MgGa2S2Se2 (C2), +2.25% biaxial strain in the (001) plane
functional: DFT-PBEsol
lattice constant a: 8.008 Å
lattice constant b: 10.63 Å
lattice constant c: 5.523 Å
density: 3.819 g/cm³
mean distance to the nearest neighbour: 2.362 Å
shortest distance from Ga to its first shell of neighbours: 2.302 Å

In2Al5 (C2/m), -1% biaxial strain in the (100) plane
functional: DFT (LDA)
lattice constant a: 9.049 Å
lattice constant b: 2.936 Å
lattice constant c: 9.865 Å
density: 4.643 g/cm³
mean distance to the nearest neighbour: 2.791 Å
shortest distance from Al to its first shell of neighbours: 2.738 Å

cubic Ag2O (Pn-3m)
functional: DFT-PBEsol
lattice constant a: 4.704 Å
density: 7.396 g/cm³
mean distance to the nearest neighbour: 2.037 Å
experiment: a = 4.72 Å (cubic, 298 K), density 7.143 g/cm³ (cubic, 289.8 K)

MgLa12Fe6 (Immm)
functional: DFT-PBE
lattice constant a: 10.22 Å
lattice constant b: 10.26 Å
lattice constant c: 10.26 Å

rhombohedral Li2NbBiO6 (R-3, no. 148)
functional: DFT-PBE
lattice constant a: 5.266 Å
lattice constant c: 14.46 Å
density: 5.905 g/cm³
mean distance to the nearest neighbour: 1.988 Å
shortest distance from O to its first shell of neighbours: 1.969 Å
longest distance from O to its first shell of neighbours: 2.136 Å

NbWSSe3 (P3m1), -1% biaxial strain in the (0001) plane
functional: PBE+D3(BJ)
lattice constant a: 3.279 Å
lattice constant c: 12.56 Å
density: 7.749 g/cm³
mean distance to the nearest neighbour: 2.516 Å
shortest distance from Nb to its first shell of neighbours: 2.567 Å
longest distance from Nb to its first shell of neighbours: 2.570 Å

cubic BeGdZn12 (Fm-3c, no. 226)
functional: PBE+U
lattice constant a: 12.00 Å

orthorhombic WMoIrCoCu4 (Amm2, no. 38), biaxial ε_∥ = -1%, (001) plane
functional: DFT-r2SCAN
lattice constant a: 4.223 Å
lattice constant b: 5.160 Å
lattice constant c: 9.425 Å
density: 12.70 g/cm³
mean distance to the nearest neighbour: 2.470 Å
shortest distance from Mo to its first shell of neighbours: 2.462 Å